Calculated properties

MACE-MPA-0 (machine-learned potential) run on Cu2ZnSnSe4 (I-42m), Ag substituting for Cu, 1 in 8 finished: substitution energy E_sub = 0.24 eV
DFT-r2SCAN run on (010)-oriented orthorhombic Pt3In2Sb surface (#63), 10.6 Å thick film finished: surface energy per unit area = 0.97 J/m2
vdW-DF2 run on (10-11)-oriented rhombohedral Hf6Zn7 surface (#166), 8.8 Å thick film finished: computed energy gap = 0.00 eV
LAK run on ilmenite-type zinc metasilicate (#148) finished: computed maximum gap around the Fermi energy = 4.937 eV, computed occupied-unoccupied gap = 4.937 eV